Simulation summary

In4Al2NAs5 (space group P3m1), -3% (0001) biaxial strain by PET-OMat-S (machine-learned potential) => E_strain 16.86 meV per atom, mean biaxial stress (tension positive) -3.699 GPa
MgHg5S2Te4 (space group P3m1), +2.4% biaxial strain in the (0001) plane, other dimensions held by DFT (LDA) => E_strain 11.15 meV per atom, mean biaxial stress (tension positive) 2.394 GPa
BaCu2O2 (space group I4_1/amd), uniaxial strain ε = +2% along [001] by SevenNet-l3i5 (machine-learned potential) => E_strain 1.865 meV per atom, uniaxial stress (tension positive) 1.744 GPa
TiWAl10 (space group P312), +0.5% (0001) biaxial strain by MACE-MPA-0 (machine-learned potential) => E_strain 0.583 meV per atom, mean biaxial stress (tension positive) 1.193 GPa
CaPt2GaPb (space group P4/nmm), -1.6% (001) biaxial strain by DFT-PBEsol (remark: doubtful) => E_strain 2.891 meV per atom
Sb4Te3 (space group R-3m), -0.75% biaxial strain in the (0001) plane by optPBE-vdW => E_strain 0.791 meV per atom, mean biaxial stress (tension positive) -0.490 GPa
Al3B2Sb5 (space group I-4m2), biaxially strained by -4.5% in the (001) plane, cell otherwise fixed by hybrid DFT (HSE06) (remark: doubtful: two programs disagree under PBEsol) => E_strain 54.78 meV per atom
Ti3NiS6 (space group R-3), +1.6% biaxial strain in the (0001) plane by GFN1-xTB (tight binding) (remark: doubtful: it relaxed to a cell whose proportions differ from the given one's by over 8%) => E_strain 3.389 meV per atom, mean biaxial stress (tension positive) 1.527 GPa